Calculated properties

Task: estimate the GGA-PBEsol result for the (0 1 0) Ru2CuAl3 surface (space group Cmmm, No. 65) (18.7 Å thick film).
Answer: density of states within about 0.2 eV of the Fermi level 0.354 states/eV per atom

Task: estimate the GGA-PBEsol result for the (110) surface of Ba5AgZn4 (space group P4/mmm) (11.3 Å film).
Answer: density of states within about 0.2 eV of the Fermi level 0.977 states/eV per atom

Q: What does GGA-PBEsol give for the (1 0 1) Ti3Nb2Ru5 surface (space group P4/mmm, No. 123) (12.0 Å thick film)?
A: The density of states within about 0.2 eV of the Fermi level is 0.497 states/eV per atom.

Task: estimate the GGA-PBEsol result for MgAg3 (space group P63/mmc, No. 194).
Answer: density of states within about 0.2 eV of the Fermi level 0.265 states/eV per atom

Task: estimate the HSE result for the (11-20) 4H hexagonal Ag surface (8.6 Å thick film) (remark: doubtful).
Answer: density of states within about 0.2 eV of the Fermi level 0.122 states/eV per atom

Task: estimate the optB88-vdW result for PtNi3 (space group I4/mmm, No. 139).
Answer: density of states within about 0.2 eV of the Fermi level 1.613 states/eV per atom, spin polarisation near the Fermi level -64.67 % and largest spin moment on one atom 0.662 μB

Task: estimate the r²SCAN result for the (110) surface of Pd8Ag (space group I4/mmm) (11.7 Å film).
Answer: density of states within about 0.2 eV of the Fermi level 1.639 states/eV per atom

Task: estimate the BEEF-vdW result for the (1 1 0) LaCu2SnSb surface (space group P4/nmm, No. 129) (8.8 Å thick film).
Answer: density of states within about 0.2 eV of the Fermi level 0.402 states/eV per atom

Q: What does WC give for a (001) slab of BaNiGe (film thickness ~8 Å, plane indexed on the ordered lattice)?
A: The density of states within about 0.2 eV of the Fermi level is 0.808 states/eV per atom.

Task: estimate the vdW-DF2 result for the (1 0 0) VCr7 surface (space group I4/mmm, No. 139) (10.0 Å thick film).
Answer: density of states within about 0.2 eV of the Fermi level 0.916 states/eV per atom

Task: estimate the HISS result for the (0 1 0) Pd3NiZn2 surface (space group Cmmm, No. 65) (19.0 Å thick film).
Answer: density of states within about 0.2 eV of the Fermi level 0.212 states/eV per atom and largest spin moment on one atom 1.017 μB

Task: estimate the WC result for the (10-10) ReB2-type RuB2 surface (7.5 Å thick film) (remark: doubtful).
Answer: density of states within about 0.2 eV of the Fermi level 0.305 states/eV per atom